DFT results

We ran HSE06 hybrid DFT on IrCo3Si4 (R3) (+3% [0001]/[1-100] shear strain) (remark: doubtful: the step to a band edge, which was taken from another method's bands, may not hold here) and found that its theoretical smallest direct gap is 0.243 eV.